Computed values

According to r2SCAN+rVV10, LiRaCl3 in Pm-3m has a heat of formation of -2.63 eV/atom.

Experimentally, GaAsO4 (P3121) has a formation enthalpy of -240.6 kcal/mol (298 K). According to r2SCAN+rVV10, GaAsO4 in #14 has a heat of formation of -1.71 eV/atom.

At the r2SCAN level, FeSbTe in #14 shows a heat of formation of 0.02 eV/atom.

At the r2SCAN+D4 level, NbOBr2 in #44 shows a heat of formation of -1.78 eV/atom.

According to rev-vdW-DF2, (NO2)H3F4 in #146 has a heat of formation of -1.15 eV/atom.

In the lab, InS (Pnnm) shows a formation enthalpy of -138.1 kJ/mol, or -0.7157 eV/atom (298.15 K). According to r2SCAN, InS in R3m has a heat of formation of -0.71 eV/atom.

At the HSE06+D3 level, CaCdSbBr in #164 shows a heat of formation of -1.16 eV/atom.

According to r2SCAN+rVV10, VO(OH)2 in #38 has a heat of formation of -1.87 eV/atom.

At the optB86b-vdW level, HgIn2Te2Cl4 in #10 shows a heat of formation of -0.79 eV/atom.

At the r2SCAN level, YMo6Se8 in R-3 shows a heat of formation of -0.84 eV/atom.

According to r2SCAN+rVV10, nickel tin selenide (NiSnSe) in #29 has a heat of formation of -0.38 eV/atom.

At the r2SCAN level, magnesium iridium gallium boride (Mg2Ir5GaB2) in #127 shows a heat of formation of -0.58 eV/atom.

According to r2SCAN, Li2PdAs in F-43m has a heat of formation of -0.68 eV/atom.

Experiment gives SrTiO3 (perovskite, Pm-3m) a formation enthalpy of -397 kcal/mol (298 K). According to r2SCAN, strontium titanium oxide (SrTiO3) in #160 has a heat of formation of -3.45 eV/atom.

At the r2SCAN level, KNa(N3)2 in #67 shows a heat of formation of -0.14 eV/atom.

At the r2SCAN level, scandium niobium gallium boride (ScNb4GaB2) in #140 shows a heat of formation of -0.38 eV/atom.

According to r2SCAN, 1T-VS2 in P-3m1 has a heat of formation of -1.02 eV/atom.

According to r2SCAN, neodymium titanium oxide (Nd2Ti3O9) in #12 has a heat of formation of -3.52 eV/atom.

At the r2SCAN level, indium gallium aluminum phosphide (In2GaAlP4) in #7 shows a heat of formation of -0.50 eV/atom.

According to r2SCAN+rVV10, PdPtSi in I-4m2 has a heat of formation of -0.70 eV/atom.

According to r2SCAN, CaC6 in P63/mmc has a heat of formation of -0.06 eV/atom.

At the r2SCAN level, lead niobium sulfide (PbNb3S6) in #193 shows a heat of formation of -1.23 eV/atom.

According to r2SCAN+rVV10, lithium gold telluride (Li3AuTe2) in #167 has a heat of formation of -0.84 eV/atom.

According to HSE06, lithium zirconium tantalum oxide (Li5ZrTaO7) in #12 has a heat of formation of -2.69 eV/atom.